Calculated properties

Formula & Case & Method & Remark & Result \\
\hline
gas-phase reaction SiF4(NH3) → SiF4 + NH3 & - & a collision-limit estimate on ωB97M(2)//PBE0-D3(BJ) & not checked against measurements; at the collision or kT/h limit & log10 of the upper-bound first-order rate constant (s⁻¹) in the high-pressure limit at 200 °C 13.0 \\
single Cu adatom at a close-packed step of fcc Co(100) & - & transition-state theory on RPBE & the same calculation in r2SCAN+rVV10 missed its lab check on barriers & per-path rate constant for hopping along the foot of the step at 25 °C 1.8e+08 s⁻¹; per-path rate constant for hopping along the foot of the step at 100 °C 1.3e+09 s⁻¹; per-path rate constant for hopping along the foot of the step at 250 °C 1.2e+10 s⁻¹; per-path rate constant for hopping along the foot of the step at 400 °C 4.3e+10 s⁻¹ \\
SiH2Cl2 adsorbed on the Mo(111) surface & - & r2SCAN+rVV10//rev-vdW-DF2 & the same calculation in rev-vdW-DF2 missed its lab check on binding energies; some starts fell apart, so it may be short-lived & harmonic ΔG_ads at 200 °C, 10 Pa -1.06 eV; harmonic ΔG_ads at 300 °C, 10 Pa -0.81 eV; harmonic ΔG_ads at 400 °C, 10 Pa -0.56 eV \\
InGaZnO4 quenched into the amorphous state at 3 K ps⁻¹ & O atom (bonded to 1 In, 1 Ga and 1 Zn; 2.96 Å from the defect) at an O vacancy holding two H (charge +2; as one H on metal and a hydroxyl; the missing O was bonded to 1 In, 1 Ga and 1 Zn; nearest metals In at 2.0 Å, Ga at 2.0 Å, Zn at 2.5 Å, Zn at 2.9 Å and Ga at 2.9 Å) & HSE06 on r2SCAN geometries & such values missed their lab check; a learned potential made the glass & C_Q (e²qQ/h) of ¹⁷O 5.73 MHz \\